Simulation summary

Compound; Symmetry; System; Method; Remark; Result
monoclinic zirconia; -; substitutional tungsten on the zirconium site, net spin 2 μB at charge 0 and 3 μB at charge -1; DFT-r2SCAN; "from an extrapolated curve; such barriers missed their lab check, and real ones can be far lower"; "classical electron capture barrier at charge 0 from the configuration coordinate diagram 0.28 eV; ΔEb for e⁻ capture (Marcus), initial charge state 0 0.26 eV"
In-site-doped InGaZnO4 (R3m, Zr/(Zr + In) = 6.25 at.%, N_Zr = 7.7×10²⁰ cm⁻³); -; crystal with Ga and Zn in separate layers, periodic array of neutral dopants, at the undoped r2SCAN lattice, no spin-orbit coupling; LAK on r2SCAN geometries; not checked against measurements; impurity scattering potential for electrons (rms matrix element times cell volume) at q = 0.60 Å⁻¹ and 1.09 eV from the conduction band edge 38 eV Å³
formation of the SbOCl⁺/Cl⁻ ion pair in electron collisions with free SbOCl2 molecules; -; -; PBE0-D3(BJ)//ωB97X-D3(BJ); not checked against measurements; thermodynamic threshold energy at 0 K 8.22 eV
wurtzite GaN with Sr on 12.5% of the cation sites and Hf on 12.5% of the cation sites; -; stress-free, one quasi-random Ga36Sr6Hf6N48 cell; r2SCAN+rVV10; -; "average Born effective charge of Ga perpendicular to the c axis 2.72 e; average Born effective charge of Ga, ∥ c 2.81 e; average Born effective charge of Hf perpendicular to the c axis 3.48 e; average Born effective charge of Hf, ∥ c 3.88 e; average Born effective charge of Sr perpendicular to the c axis 2.30 e; average Born effective charge of Sr, ∥ c 2.33 e"
Si32P4O74 model of phosphosilicate glass with one phosphorus atom per eight silicon atoms; -; reaction Si-O + NH3 → Si-NH2 + H-O of one molecule with one Si-O bond, at the bond with the lowest transition state found; PBE0-D3(BJ) on r2SCAN+rVV10 geometries; "barely checked against measurements; the glass is a bond-switching model; probably about 0.2 eV too low, to judge by coupled cluster on molecules; a higher saddle may lie on the way"; barrier height from the molecule's lowest-energy configuration adjacent to the bond 1.07 eV
adsorbate-free TiN(100) paired with non-crystalline SiO2 bearing 4.1 OH per square nanometre; -; "initial uptake of tricarbonyl(1,3-cyclohexadiene)ruthenium after the inhibitor acetylacetone (enol) (100 Pa; a full layer wherever it stays), precursor at 10 Pa"; transition-state theory on optB88-vdW//r2SCAN+rVV10 (no better than guessing on published processes); "r2SCAN+rVV10 missed its lab check on sticking probabilities; first steps on ideal surfaces, not a film's selectivity; one patch of a glass that a learned potential made; the limits are for a further step that takes 1 s or no time; the slab has a lower form; this approach missed its lab check on selectivity; uptake on SiO2 may be too low; uptake on TiN(100) may be too low"; "lower limit of log10 of the uptake rate on TiN(100) over that on SiO2 at 150 °C -37.6; lower limit of log10 of the uptake rate on TiN(100) over that on SiO2 at 250 °C -30.6; lower limit of log10 of the uptake rate on TiN(100) over that on SiO2 at 350 °C -25.9; upper limit of the common logarithm of the ratio of the uptake rate on the (100) surface of TiN to that on SiO2 at 150 °C -29.1; upper limit of the common logarithm of the ratio of the uptake rate on the (100) surface of TiN to that on SiO2 at 250 °C -22.1; upper limit of the common logarithm of the ratio of the uptake rate on the (100) surface of TiN to that on SiO2 at 350 °C -19.0"
α-cristobalite SiO2(101) with 4.9 single Si-OH groups per nm²; -; "reaction O-Hf(C5H5)(NMe2)2* + H → O-Hf(C5H5)(NMe2)(NMeCH2)* + H2 (hydrogen abstraction by a radical; following O-H* + HfCp(NMe2)3 → O-Hf(C5H5)(NMe2)2* + HNMe2; the grafted Hf is bonded to one O of the surface), 1.63 nm² cell"; ωB97M-V//r2SCAN+rVV10; not checked against measurements; "adsorption energy before reaction (negative if bound) 0.17 eV; overall reaction energy, from separated reactants to separated products -0.52 eV; pre-desorption reaction energy, from separated reactants to adsorbed products -0.57 eV; E_des (product) 0.06 eV"
Si on the Hf sublattice at the 180° domain boundary on (010) in polar orthorhombic Hf0.5Zr0.5O2 (Pca2_1, No. 29); -; with the tetragonal pattern reversed and the polar layers in register, which is locally Pbca, cations ordered in planes that alternate along c, charge 0, defect at (0, 0, 0) of the non-polar parent's cell, one defect per 53 Å² of wall; LDA on r2SCAN+rVV10 geometries; not checked against measurements; "defect-to-DW binding energy (positive means attraction) 0.011 eV; absolute difference in defect energy between the two domains 0.001 eV"
intermediate in the aqueous cleavage of the Si-H bond of SiH-H on an edge of a ten-atom cage cut from silicon and capped with H, as on a (100) face (a cluster model of silicon) by HF2⁻; -; "3 further explicit waters, etchant at 1 mol/L, associative path; at this point: adduct"; ωB97M-V/SMD//B3LYP-D4; -; "Wiberg bond index (WBI) for the Si-H bond to the departing group 0.87; intrinsic atomic orbital (IAO) charge on the Si center 0.59 e; IAO charge on the leaving H -0.18 e; Si–F Wiberg index for the newly created bond 0.31"
tetragonal P42/nmc Hf0.5Zr0.5O2 with La and Ta substituting 3.12% and 3.12% of the cations, respectively; -; stress-free, one quasi-random Hf15Zr15LaTaO64 cell; DFT (LDA); not checked against measurements; one third of the trace of the optical dielectric tensor 5.42
aqueous cleavage of the Hf-O bond of Hf(OH)3-OY(OH)2(H2O) (a cluster model of doped or mixed HfO2) by HF with H3O⁺; -; 3 further explicit waters, etchant at 1 mol/L, its parts already together, a path on which the metal first binds the new group; ωB97M-V/SMD//B3LYP-D4; "this method missed its lab check; the metal has fewer neighbors than in many solids, so may react far more easily than its film; the metal may hold too few waters; ωB97M-V's barriers on metals are below measured ones; forms with a further bridge, which can be much lower, were left out"; "Gibbs free energy barrier at 25 °C (largest rise from the reactants or any preceding minimum) 49.4 kJ/mol; base-10 logarithm of the per-bond Eyring rate in s⁻¹ at 25 °C and a pre-associated etchant concentration of 1 mol L⁻¹ 4.1"
amorphous InGaZnO4 cooled from the melt at 3 K/ps; -; "O atom (bonded to 1 In and 2 Ga; 3.08 Å from the defect) at an O vacancy (charge 0; the missing O was bonded to 1 Ga and 2 Zn; nearest metals Ga at 1.4 Å, Zn at 1.8 Å, Zn at 1.9 Å, Ga at 2.9 Å and Ga at 3.0 Å)"; DFT-r2SCAN; "such values missed their lab check; a learned potential made the glass"; "¹⁷O quadrupole coupling C_Q (eQV_zz/h) 5.74 MHz; asymmetry ηQ of the quadrupole coupling tensor 0.29"
Cu; Fm-3m; (100) surface, 16.1 Å slab, relaxed in the 1×1 cell, cut between atomic planes 1.79 Å apart, for the Cu atom 1.73 Å below the outermost atom; DFT-r2SCAN; -; "out-of-plane displacement Δz from the bulk site (positive outward) 0.01 Å; lateral displacement relative to the bulk-terminated position 0.00 Å; partial charge from Bader analysis 0.02 e; shortest Cu-Cu interatomic distance 2.488 Å"
Al3Sc; Pm-3m; complex stacking fault on (111), with a shift of 1/6[11-2]; DFT-r2SCAN; this method missed its lab check; fault energy per unit area 572 mJ/m²
rhombohedral LaAlO3; R-3c; interstitial H, charge -1, atom: O with 2 Al at 1.92 Å and 4 La at 2.45 to 2.95 Å, 2.1 Å from the defect; PBEsol ΔSCF on r2SCAN geometries; such values missed their lab check; O 1s BE shift vs. pristine crystal -0.31 eV
unmodified gold (111); -; ordered monolayer of the phosphonic acid C12H27O3P (R-PO(OH)2 → RPO3* + H2, R = dodecyl), 3.92 molecules per nm², 2 per cell; rev-vdW-DF2; without the herringbone reconstruction; "number of gauche defects in the chains 0 per cell; ⟨N_bonds⟩ (molecule–surface) 3 per molecule; mean O_ads–Au_surf bond length 2.14 Å"
the Si vacancy on Si-terminated C49 ZrSi2(021); -; top atoms shifted to the lowest form found in the cut's own cell; RPBE; "not checked against measurements; uses lower magnetic states in which it wasn't relaxed"; 300 °C effective formation energy referred to the bulk crystal at stoichiometry 1.02 eV
CH2NH adsorbed on the Ru(0001) surface; -; -; optB88-vdW//rev-vdW-DF2; the same calculation in rev-vdW-DF2 missed its lab check; "adsorption energy E_ads (negative = bound) -1.87 eV; ΔE_form with CH4, NH3 and H2 gases as the energy reference 0.48 eV"
[Cr(H2O)6]²⁺(aq); -; octahedral, quintet; B3LYP-D4/C-PCM with 12 explicit outer waters; -; "average Cr–OH₂ bond length 2.236 Å; average number of hydrogen bonds donated to outer-sphere water molecules 12; average number of HBs accepted from the outer solvating waters 5.7"
amorphous Al2O3 capacitor with Mo(110) electrodes and 6.2 excess O atoms per nm²; -; model's 29 Al atoms bonded to four O in the amorphous Al2O3 in a stack; PBEsol on r2SCAN geometries; "atoms' shifts narrowly missed their lab check; one small model of the interface; the stack has a lower, rebuilt form; the shift's zero is unsure by a few tenths of an eV; the frozen core made Al's shifts 12% off in test molecules"; "average initial-state contribution to the Al 2p binding-energy shift, measured from the mean line 3 to 5.5 Å into the amorphous Al2O3 from the metal -0.06 eV; minimum initial-state contribution to the Al 2p binding-energy shift, measured from the mean line 3 to 5.5 Å into the amorphous Al2O3 from the metal -0.63 eV; maximum initial-state Al 2p core-level shift relative to the mean line in amorphous Al2O3 3 to 5.5 Å from the metal 0.44 eV"
gas-phase dissociation AlCl3(PMe3)⁺ → AlCl2(PMe3) + Cl⁺; -; -; ωB97M-V//ωB97X-D3(BJ); not checked against measurements; dissociation energy (T = 0 K) 9.27 eV
the sublimation 1/2 Al2(dmae)2(Me)4(s) → AlC6H16NO(g); -; molecular crystal, space group Pccn, 4 formula units per primitive cell, hypothetical packing copied from the In analogue; rev-vdW-DF2; "this method missed its lab check on differences between like compounds; probably too high, as the crystal has no thermal expansion or disorder"; S_gas − S_solid at 298 K and 1 bar 218 J/(mol K)
uncovered monoclinic HfO2 (-111); -; reaction Hf* + ZrCl4(g) → [1 Zr in Hf's place]* + HfCl4(g) at a top Hf atom (originally bonded to 6 O), 1.31 nm² cell; r2SCAN+rVV10; not checked against measurements; conversion-step reaction energy (negative = exothermic) 0.02 eV
thermal ALD of Ni2Si on Ni-terminated δ-Ni2Si(100) (axes b < a < c) from NiCp(NO), then SiCl4, then H2; -; doses: 10 Pa for 2 s then 100 Pa for 10 s then 100 Pa for 10 s, with 5 s purges; a mean-field microkinetic model on optB88-vdW//rev-vdW-DF2 (worse than guessing on published processes); "this model missed its lab check; the precursor already loosens a ligand as it lands; the model has no sink for the precursor's carbon, so any that stays limits growth; no sign that the precursor is stable; a dose's limit may be the assumed depth at some temperatures"; maximum deposition temperature within the ALD window, scanned from 50 to 400 °C 250 °C
dissociation of adsorbed MoOF3 into adsorbed MoF3 and O on Mo(110); -; -; optB88-vdW//rev-vdW-DF2; this method puts whole depositions too far uphill; ΔrE for separately adsorbed species -0.42 eV
4H-silicon carbide; -; defect pair of a carbon monovacancy and substitutional magnesium on the silicon site, on the hexagonal site of C and the quasi-cubic site of Si, net spin 1 μB at charge -1 and 0 μB at charge -2, in a metastable form at charge -1; DFT-r2SCAN; such barriers missed their lab check, and real ones can be far lower; "classical electron capture barrier at charge -1 from the configuration coordinate diagram 0.05 eV; ΔEb for e⁻ capture (Marcus), initial charge state -1 0.05 eV"
silicon; -; defect pair of a silicon interstitial and indium at a substitutional site, charge 0, spin 1/2, about Cs symmetry, nucleus: Si with 4 Si at 2.36 to 2.37 Å, 4.35 Å from the atom with the most spin, mean of 2 alike; r2SCAN on HSE06 geometries; "probably depends on the cell's size; the isotropic part lacks core polarization"; "²⁹Si isotropic hyperfine coupling constant -58.4 MHz; anisotropic ²⁹Si hyperfine constant b (A∥ = a + 2b) -0.94 MHz"
gas-phase reaction Si(NMe2)3(SH) → Si(NMe2)3 + SH; -; -; PBE0-D3(BJ); not checked against measurements; "bond dissociation energy at 298 K (as an enthalpy) 390.0 kJ/mol; ΔrS(298 K, 1 bar) 170 J/(mol K)"
gaseous Si(NEt2)(OMe)3; -; name: (diethylamino)trimethoxysilane; ωB97M-V//ωB97X-D3(BJ); -; "N 2p contribution to the orbital from which the electron is removed in vertical ionisation 69 %; C 2p contribution to the orbital from which the electron is removed in vertical ionisation 12 %; H 1s contribution to the orbital from which the electron is removed in vertical ionisation 8 %; O 2p contribution to the orbital from which the electron is removed in vertical ionisation 5 %; RMS radius of the orbital vacated by vertical ionization 1.6 Å"
the reaction SiCl2I2* → SiClI2* + Cl* on Si-terminated tetragonal MoSi2(112); -; -; harmonic transition-state theory on r2SCAN+rVV10//rev-vdW-DF2; "the same calculation in rev-vdW-DF2 missed its lab check on barriers; an adsorbate has partly split; the path may rise further; the barrier may be far too high, as the path may not begin at the reactant's lowest pose; only an estimate, as no saddle converged"; "log10 of the forward rate constant in s⁻¹ at 200 °C 8.1; log10 of the forward rate constant in s⁻¹ at 300 °C 8.9; log10 of the forward rate constant in s⁻¹ at 400 °C 9.5"
Sc_Ga–V_N pair at the 180° (21-30) DW in wurtzite-phase GaN; -; an IDB* with a kink every 2½ cells, whose step moves those kinks, charge +1, defect at (0.333, 0.667, 0) and (-0.333, 0.333, 0) of the non-polar parent's cell, one defect per 87 Å² of wall; PBEsol on r2SCAN+rVV10 geometries; not checked against measurements; activation energy for motion of an equal area of pristine domain wall 1.095 eV
gas-phase reaction ZrF4 → ZrF3 + F; -; -; CCSD(T)//PBE0-D3(BJ); not checked against measurements; bond dissociation energy at 298 K (as an enthalpy) 650.5 kJ/mol